{"compound": "the reaction AlH3Cl* + RuCl3* → RuHCl3* + AlH2Cl* on Ru(0001)", "method": "RPBE//rev-vdW-DF2", "remark": "this method puts whole depositions too far uphill", "ΔEr (each adsorbed species calculated separately) [eV]": -0.14}
{"compound": "amorphous InGaZnO4 (cooled at 3 K/ps)", "system": "O atom (bonded to 2 In and 1 Ga at 1.85 to 2.14 Å), defect-free, quenched sample 5", "method": "HSE06 on r²SCAN geometries", "remark": "such values missed their lab check; a learned potential made the glass; the sign means little, as η is near 1", "nuclear quadrupole coupling constant C_Q of ¹⁷O [MHz]": 5.59}
{"compound": "HfSiO4", "space_group": "#141", "system": "nitrogen replacing oxygen complexed with a hydrogen interstitial (N_O–H_i), defect charge +1, electron spin 1/2, point symmetry ~C1", "method": "DD-PBE0 on HSE06 geometries", "remark": "this charge is never the stable one", "total hydrogen spin population [electrons]": 0.03, "total hafnium spin population [electrons]": 0.00, "total nitrogen spin population [electrons]": 0.74, "total oxygen spin population [electrons]": 0.22, "total silicon spin population [electrons]": 0.00}
{"compound": "magnesium-doped wurtzite ZnS (8.33% of cation sites)", "system": "0 GPa, Zn44Mg4S48 quasirandom supercell, single configuration, one polar domain", "method": "DFT (PBEsol)", "remark": "not checked against measurements", "piezoelectric modulus d33 [pm/V]": 2.6, "piezoelectric modulus d31 [pm/V]": -1.6, "piezoelectric modulus d15 [pm/V]": -4.2, "d33,f piezo coefficient of a clamped thin film (c-axis direction) [pm/V]": 1.55}
{"compound": "bare monoclinic HfO2(-111)", "system": "C atom (in C2H3O2; bonded to 2 O and C) of reacted acetic acid (split into C2H3O2 (on Hf) and H (on O)), coverage 0.76 per nm²", "method": "PBEsol ΔSCF on r²SCAN+rVV10 geometries", "remark": "not checked against measurements; other products may be lower; less sure, as electrons probably drifted into a level that the hole pulls down", "C 1s CLS vs. the C site with 2 O and one C as bonded neighbors in gas-phase AcOH [eV]": -1.34}
{"compound": "amorphous In-Ga-Zn-O (In:Ga:Zn = 1:1:4)", "system": "Zn atom (bonded to 4 O; 2.53 Å from the defect) at an O vacancy holding two H (charge +2; as one H on metal and a hydroxyl; the missing O was bonded to 1 In and 3 Zn; nearest metals Zn at 1.9 Å, Zn at 2.0 Å, Zn at 2.4 Å, In at 2.6 Å and Ga at 3.1 Å)", "method": "r2SCAN meta-GGA", "remark": "not checked against measurements; a learned potential made the glass; without the cell's charged background, about 0.2 eV higher per unit of positive charge; with the core hole its sign may differ", "initial-state contribution to the Zn 1s binding energy shift from the average over Zn atoms in the defect-free film [eV]": 0.37, "initial-state ΔBE(Zn 1s) vs. the same atom without the defect [eV]": 0.30}
{"compound": "the reaction Al(C2H5)2(Cp)* → Al(C2H5)(Cp)* + C2H5* on Al-terminated Al3Ti(110)", "method": "RPBE//rev-vdW-DF2", "remark": "this method puts whole depositions too far uphill", "ΔEr (each adsorbed species calculated separately) [eV]": -0.47}
{"compound": "Rh", "space_group": "#225", "system": "freestanding 1.76 nm (111) film, slab of 8 atomic layers, ordered H adlayer (8 atoms/nm²) on the top surface, 300 K, transport along [10-1], projected onto atomic spheres", "method": "r2SCAN meta-GGA", "remark": "magnetic here, unlike the bulk, perhaps spuriously; functionals differ widely on its moments", "layer-resolved ballistic conductance fraction (layer 6 from the top) [%]": 11.3, "layer-resolved ballistic conductance fraction (layer 7 from the top) [%]": 12.9, "layer-resolved ballistic conductance fraction (layer 8 from the top) [%]": 13.6}
{"compound": "gas-phase reaction GeCl3(OAc) → GeCl3 + OAc", "method": "r²SCAN-D4//PBE0-D3(BJ)", "remark": "not checked against measurements", "BDE at 298 K [kJ/mol]": 323.0}
{"compound": "the gas-phase dissociation Mo(C4H6)(CO)2⁻ → Mo(C4H6)(CO)⁻ + CO", "system": "ligand: butadiene", "method": "ωB97M-V//ωB97X-D3(BJ)", "remark": "not checked against measurements; a ground state's spin is unsure", "dissociation energy (T = 0 K) [eV]": 2.35}
{"compound": "gas-phase dissociative electron attachment e⁻ + MoO2Cl(OiPr) → MoO2Cl + OiPr⁻", "method": "PBE0-D3(BJ)//ωB97X-D3(BJ)", "remark": "not checked against measurements", "thermochemical threshold Eth(0 K) [eV]": 2.59}
{"compound": "In-terminated InP(001) capped with Al2O3", "system": "In atom (bonded to 3 O at 2.05 to 2.37 Å and 2 P at 2.61 to 2.82 Å; 0.2 Å into the InP from the interface) in a stack", "method": "r²SCAN ΔSCF on HSE06 geometries", "remark": "atoms' shifts narrowly missed their lab check; one small model of the interface", "EB − ⟨EB⟩ for In 3d (average taken inside the InP) [eV]": 0.34}
{"compound": "gaseous MoOCl(NMe2)", "system": "name: chloro(dimethylamido)oxomolybdenum", "method": "PBE0-D3(BJ)//ωB97X-D3(BJ)", "remark": "the singlet is spin-contaminated, so the true gap may differ much; a ground state's spin is unsure", "electronic energy of the singlet state with respect to the triplet state [eV]": 0.14}
{"compound": "2H-WS2", "space_group": "P63/mmc", "system": "Ge on S's site", "method": "r²SCAN+rVV10 with HSE06 band edges", "zero-phonon line energy E_ZPL for capture of a hole by the defect with charge -2 [eV]": 1.04, "relaxation energy E_rel (hole capture, initial charge -2) [eV]": 0.11, "average phonon energy for hole capture in charge state -2 [meV]": 23, "lower limit on the Huang–Rhys factor for hole capture by a center of charge -2": 5.0, "classical activation barrier to radiationless hole capture at a centre of charge -2 [eV]": 1.91, "300 K emission peak width (FWHM) for capture of a VBM hole by the -2 charge state [eV]": 0.19}
{"compound": "multilayer MoSe2 (N = 4 layers) in AbA/BcB/CaC/AbA registry", "system": "stacking listed bottom to top, anions in uppercase", "method": "DFT-LDA", "remark": "not checked against measurements", "V_2 − V_1 (mean electrostatic potential at each layer's atoms, layers numbered from the bottom) [mV]": -53.6, "V_3 − V_2 (mean electrostatic potential at each layer's atoms, layers numbered from the bottom) [mV]": -69.1, "V_4 − V_3 (mean electrostatic potential at each layer's atoms, layers numbered from the bottom) [mV]": -81.3}
{"compound": "amorphous Si3N4 surface with 4.3 NH2 nm⁻² and 4.3 NH nm⁻²", "system": "reaction [C5H9O2]* + MoO2Cl2 → Cl* + [C5H9O2]MoO2Cl at a full inhibitor layer of pivalic acid (bound by tBuCOOH + NH2* → C5H9O2* + NH3; 3.4 per nm²), less one molecule per cell,, in-plane cell area 1.16 nm²", "method": "r²SCAN+rVV10", "remark": "not checked against measurements; its edge-sharing tetrahedra may be unusually reactive; one patch of a glass that a learned potential made; the slab has a lower form", "reaction energy to the adsorbed products, relative to the separated reactants [eV]": -0.13, "overall energy change of reaction from isolated reactants to isolated products [eV]": 0.33}
{"compound": "wurtzite GaN with 12.5% Li and 12.5% P on the cation sublattice", "system": "fully relaxed Ga36Li6P6N48 supercell, one special quasi-random structure", "method": "r2SCAN meta-GGA", "remark": "not checked against measurements", "thickness-extensional coupling factor squared, k_t² [%]": 0.2}
{"compound": "molybdenite (MoS2)", "space_group": "#194", "system": "tantalum replacing molybdenum (Ta_Mo), 2H phase, at the experimental lattice parameters, q = -1", "method": "r2SCAN meta-GGA", "average Bader charge of 6 S atoms 2.4 Å from the defect center [e]": -0.72, "average Bader charge of 6 Mo atoms 3.2 Å from the defect center [e]": 1.22, "average Bader charge of 3 S atoms 4.0 Å from the defect center [e]": -0.64}
{"compound": "gaseous CH2=CMeCOOMe", "system": "name: methyl methacrylate", "method": "ωB97X-D3(BJ)", "minimum Hirshfeld group charge q(CH3) [e]": 0.05, "highest Hirshfeld charge on any CH3 group [e]": 0.15, "minimum Hirshfeld charge on a single O atom [e]": -0.28, "maximum Hirshfeld partial charge among the O atoms [e]": -0.12, "q_min (Hirshfeld, one C atom without attached H) [e]": -0.03, "most positive charge from Hirshfeld population analysis among carbon atoms carrying no hydrogen [e]": 0.20}
{"compound": "gas-phase ion-pair formation e⁻ + ZnMe(dmae) → ZnMe⁻ + dmae⁺ (rearranged) + e⁻", "system": "dmae: 2-dimethylaminoethoxo", "method": "ωB97M-V//ωB97X-D3(BJ)", "remark": "not checked against measurements", "thermochemical threshold Eth(0 K) [eV]": 8.23}
{"compound": "RuSi (ruthenium silicide)", "space_group": "#221", "system": "Si_Ru-V_Ru pair", "method": "RPBE", "remark": "the same calculation in r2SCAN missed its lab check on diffusion in compounds; may depend on the cell's size", "effective formation energy at 300 °C and exact stoichiometry [eV]": 3.08}
{"compound": "amorphous indium gallium zinc oxide (In:Ga:Zn = 2:2:1 in atomic ratio) with interstitial hydrogen", "system": "in charge state +1, bonded as H–O(In)3 with O–In distances 2.18, 2.23, 2.32 Å, next O 1.58 Å from H", "method": "r2SCAN meta-GGA", "remark": "a learned potential made the glass; this method's wavenumbers just missed their lab check", "ν_O-H (harmonic) [1/cm]": 2808, "length of the O–H bond [Å]": 1.013, "QB(H) [e]": 0.63}
{"compound": "SiH2I2_ad on the Si termination of tetragonal MoSi2(112) already bearing O adatoms at an areal density of 12.1 nm⁻²", "system": "slab cell with a surface area of 1.24 nm²", "method": "RPBE//rev-vdW-DF2", "remark": "the same calculation in rev-vdW-DF2 missed its lab check on clean surfaces; the surface itself rearranges; the layer has a lower arrangement that the search missed; may include a further rebuilding of the surface; it binds differently on the clean surface", "ΔΔE_ads vs. clean surface (positive = weaker binding) [eV]": 0.05}
{"compound": "one Zn atom on unsupported monolayer 1H-MoS2 with a 21.8° tilt boundary of pentagon-heptagon pairs, S-S bonded", "method": "HSE06+rVV10 on r²SCAN+rVV10 geometries", "remark": "the same calculation in r2SCAN+rVV10 missed its lab check; the saddle is unconfirmed", "ETS − E_free atom for penetration through the sheet [eV]": -0.10, "transition-state energy of through-layer migration, adatom on the pristine layer as reference [eV]": 0.11}
{"compound": "Si at the Ir(111)/TiN(111) coincidence interface with Ti-terminated TiN", "system": "A = 1.02 nm² per solute, coincidence lattice of 16:13 surface meshes, azimuthal rotation 13.9°, TiN strained by 0.8% and 0.8%", "method": "r2SCAN meta-GGA", "remark": "not checked against measurements; an idealized interface, with no sites tried inside the TiN; the conductor would break within itself first", "E_seg^FS, solute from a bulk substitutional site in Ir to the TiN fracture surface (negative = binding) [eV]": 0.06}
{"compound": "intermetallic NiAl", "space_group": "#221", "system": "under uniaxial strain perpendicular to (100), in-plane lattice parameters fixed", "method": "r2SCAN meta-GGA", "remark": "run without spin, though a magnetic state lies lower at the highest stress", "lowest phonon frequency at 18% tensile strain (small-supercell wavevectors, translational modes excluded, negative if imaginary) [THz]": 0.89}
{"compound": "PhSH adsorbed on bare RuO2(110)", "system": "coverage 0.85 per nm², reacted: split into C6H5S (on Ru) and H (on O), 1 S-H bond opened", "method": "rev-vdW-DF2", "remark": "the same calculation in r2SCAN+rVV10 missed its lab check; other products may be lower", "reactive adsorption energy relative to the gas-phase molecule (negative = exothermic) [eV]": -2.83}
{"compound": "elementary step NiF2* → NiF* + F* at the Ni/Si-terminated (111) surface of NiSi", "method": "RPBE//rev-vdW-DF2", "remark": "the saddle has no imaginary mode on a rigid slab; the surface itself rearranges; the barrier may be too low, as DFT didn't follow the whole path", "activation energy from the adsorbed reactant [eV]": 0.06}
{"compound": "amorphous In-Ga-Zn-O (In:Ga:Zn = 2:1:2)", "system": "Zn atom (with a share of the trapped electrons; neighbours O at 1.97, 2.02 and 2.19 Å; nearest metal Ga at 2.55 Å; 1.58 Å from the defect) at an O vacancy (charge 0; the missing O was bonded to 1 In, 1 Ga and 1 Zn; nearest metals Ga at 1.5 Å, Zn at 1.6 Å, In at 2.2 Å, Zn at 3.3 Å and Zn at 3.4 Å)", "method": "r2SCAN meta-GGA", "remark": "such values missed their lab check; a learned potential made the glass", "C_Q(⁶⁷Zn) [MHz]": 19.8, "η (EFG)": 0.53}
{"compound": "rutile TiO2/SnO2 (100) superlattice", "system": "monoclinic Pc, 2:2 cation planes per period, zero-stress geometry, ideal rutile frame", "method": "DFT (PBEsol)", "remark": "the same calculation in r2SCAN+rVV10 missed its lab check; the cell is polar, so this may be a frozen ferroelectric's response; undoped rutile TiO2 comes out much too soft", "soft-mode frequency along the a axis [1/cm]": 216, "ω_soft (E ∥ b) [1/cm]": 206, "wavenumber of the soft transverse optical phonon polarised along c [1/cm]": 114, "soft-mode fraction of the ionic dielectric constant along a": 0.18, "soft-mode fraction of the ionic dielectric constant along b": 0.13, "soft-mode fraction of the ionic dielectric tensor component ε_ion,cc": 0.13}
{"compound": "Al0.75Sc0.25N:Zn,O (layered hexagonal, planarity enforced, Zn = 2.08% of cations, O = 2.08% of anions)", "system": "fully relaxed Al35Sc12ZnN47O supercell, one special quasi-random structure", "method": "HSE06 on r²SCAN+rVV10 geometries", "remark": "not checked against measurements", "total energy difference with respect to the wurtzite phase [meV per formula unit]": 120.8}
{"compound": "otherwise H-covered Si0.75Ge0.25(001)-2×1, strained to the lattice of Si (−1.0%)", "system": "reaction SiH2Cl2(g) → SiH2Cl* + Cl* (dissociative adsorption) at the two atoms of one dimer (bare Ge and bare Ge), 2.36 nm² cell", "method": "transition-state theory on rev-vdW-DF2//r²SCAN+rVV10", "remark": "r2SCAN+rVV10 missed its lab check on barriers; one random arrangement of the alloy", "log10 of the number of barrier crossings per second per free site from the gas at 1 Torr, 400 °C": 0.4, "log10 of the number of barrier crossings per second per free site from the gas at 1 Torr, 600 °C": 0.7, "log10 of the number of barrier crossings per second per free site from the gas at 1 Torr, 800 °C": 0.9, "log10 of the number of barrier crossings per second per free site from the gas at 1 Torr, 1000 °C": 1.1, "log10 of the surface reaction rate constant in s⁻¹, starting from the adsorbed state, at 400 °C": 8.7, "log10 of the surface reaction rate constant in s⁻¹, starting from the adsorbed state, at 600 °C": 9.4}